Li4Sn3O8 (C2/m, no. 12)
functional: HSE
theoretical smallest direct gap: 4.26 eV

ST12 elemental silicon
functional: r²SCAN
magnetization M: 0.00 μ_B/atom